Calculated properties

Os7Ir5 in R-3; r²SCAN; crystal density: 22.49 g/cm^3; ΔE vs. competing phases: 84 meV per atom; E_coh: 7.63 eV/atom; density of states at the Fermi energy: 0.89 per eV per atom
UAlSi in P63/mmc; r²SCAN; crystal density: 7.99 g/cm^3; ΔE vs. competing phases: 17 meV per atom; E_coh: 4.93 eV/atom; density of states at the Fermi energy: 0.40 per eV per atom